{"compound": "Al6Ni3Co2Ru", "space_group": "P2/m", "system": "indium substitutional on aluminum (site 2 of 3), 16.7% In substitution", "method": "PBEsol+DMFT", "largest screened d-shell local moment in the paramagnetic phase [μ_B]": 0.296, "highest instantaneous on-site magnetic moment of the d electrons [μ_B]": 1.361}
{"compound": "CuAuF6", "space_group": "P21/c", "method": "PBEsol+DMFT", "largest screened d-shell local moment in the paramagnetic phase [μ_B]": 0.339, "highest instantaneous on-site magnetic moment of the d electrons [μ_B]": 0.983}
{"compound": "hexagonal iron germanide", "space_group": "P6/mmm", "system": "chromium substitutional on iron, substituted fraction x = 1/18", "method": "PBEsol+DMFT", "largest screened d-shell local moment in the paramagnetic phase [μ_B]": 1.167, "highest instantaneous on-site magnetic moment of the d electrons [μ_B]": 2.102}
{"compound": "Nb7BaO9", "space_group": "P4/mmm", "system": "sodium substitutional on niobium (site 1 of 3), substituted fraction x = 1/14", "method": "PBEsol+DMFT", "largest screened d-shell local moment in the paramagnetic phase [μ_B]": 0.101, "highest instantaneous on-site magnetic moment of the d electrons [μ_B]": 1.562}
{"compound": "NiCuZr4", "space_group": "I422", "method": "PBEsol+DMFT", "largest screened d-shell local moment in the paramagnetic phase [μ_B]": 0.045, "highest instantaneous on-site magnetic moment of the d electrons [μ_B]": 1.034, "m*/m_band": 1.026}
{"compound": "GaNiAg2F8", "space_group": "Cmmm", "method": "PBEsol+DMFT", "largest screened d-shell local moment in the paramagnetic phase [μ_B]": 1.901, "highest instantaneous on-site magnetic moment of the d electrons [μ_B]": 1.928}
{"compound": "Ni5Co", "space_group": "P2/m", "system": "(001) surface plane, d_slab = 18.0 Å", "method": "PBEsol+DMFT", "largest screened d-shell local moment in the paramagnetic phase [μ_B]": 1.229, "highest instantaneous on-site magnetic moment of the d electrons [μ_B]": 1.737, "m*/m_band": 2.611}
{"compound": "NbTiSc2Ge2", "space_group": "P-4m2", "method": "PBEsol+DMFT", "largest screened d-shell local moment in the paramagnetic phase [μ_B]": 0.149, "highest instantaneous on-site magnetic moment of the d electrons [μ_B]": 1.743, "m*/m_band": 1.063}
{"compound": "CaTi2O4", "space_group": "Cmcm", "method": "PBEsol+DMFT", "largest screened d-shell local moment in the paramagnetic phase [μ_B]": 0.219, "highest instantaneous on-site magnetic moment of the d electrons [μ_B]": 1.336}
{"compound": "InNi6Sb", "space_group": "P-6m2", "system": "neutral hydrogen interstitial, calculated in a cell of 24 atoms", "method": "PBEsol+DMFT", "largest screened d-shell local moment in the paramagnetic phase [μ_B]": 0.102, "highest instantaneous on-site magnetic moment of the d electrons [μ_B]": 0.985}
{"compound": "Mn2MoB4", "space_group": "Immm", "system": "(100) surface plane, d_slab = 4.5 Å", "method": "PBEsol+DMFT", "largest screened d-shell local moment in the paramagnetic phase [μ_B]": 2.663, "highest instantaneous on-site magnetic moment of the d electrons [μ_B]": 3.042}
{"compound": "Ti2MnIr2CoAl2", "space_group": "P-4m2", "system": "neutral Ti vacancy, 32-atom cell", "method": "PBEsol+DMFT", "largest screened d-shell local moment in the paramagnetic phase [μ_B]": 3.331, "highest instantaneous on-site magnetic moment of the d electrons [μ_B]": 3.523}
{"compound": "CrTi2Zr2N5", "space_group": "I4mm", "system": "(110) surface plane, d_slab = 6.6 Å", "method": "PBEsol+DMFT", "remark": "not the ground state", "largest screened d-shell local moment in the paramagnetic phase [μ_B]": 3.633, "highest instantaneous on-site magnetic moment of the d electrons [μ_B]": 3.790}
{"compound": "CoRb2I4", "space_group": "P21/m", "method": "PBEsol+DMFT", "largest screened d-shell local moment in the paramagnetic phase [μ_B]": 2.900, "highest instantaneous on-site magnetic moment of the d electrons [μ_B]": 2.921}
{"compound": "Ni2PtCo4", "space_group": "Cm", "method": "PBEsol+DMFT", "largest screened d-shell local moment in the paramagnetic phase [μ_B]": 1.304, "highest instantaneous on-site magnetic moment of the d electrons [μ_B]": 1.789, "m*/m_band": 2.876}
{"compound": "Fe5Sn", "space_group": "C2/m", "system": "(110) surface, 14.2 Å film", "method": "PBEsol+DMFT", "largest screened d-shell local moment in the paramagnetic phase [μ_B]": 2.584, "highest instantaneous on-site magnetic moment of the d electrons [μ_B]": 2.760}